Computed values

formula & system & functional & remark & result \\
\hline
Si(100)-(2×1), with one Cl on each dimer atom & C atom (in C4H10Ga; bonded to 2 H, C and Ga; one of 2 alike) of reacted GaEt3 (split into C4H10ClGa (with Cl from the slab, with no bond to the surface) and C2H5 (on Si)), coverage 0.85 per nm² & HSE06 ΔSCF on r2SCAN+rVV10 geometries & its lab check passed, but had no case like this; other products may be lower & C 1s BE (vs. E_vac of the adsorbate-free surface, one-point calibration to experiment) 288.88 eV \\
α-cristobalite SiO2(101) (4.9 single silanols per nm²) with adsorbed HBr & coverage 0.61 per nm², intact & HSE06-D3//r2SCAN+rVV10 & the same calculation in r2SCAN+rVV10 missed its lab check & E_ads (negative for stable adsorption) -0.42 eV \\